{"compound": "C2SiTi", "space_group": "R3m, No. 160", "method": "LDA", "electron band mass [m_0]": 0.81}
{"compound": "Rb4MgP2", "space_group": "R-3m", "method": "PBEsol", "electron band mass [m_0]": 0.21}